Computed values

CaIrB in Cmce / r²SCAN / magnetization M: 0.00 μ_B/atom
orthorhombic SnSe in Pnma / r2SCAN+rVV10 / magnetization M: 0.00 μ_B/atom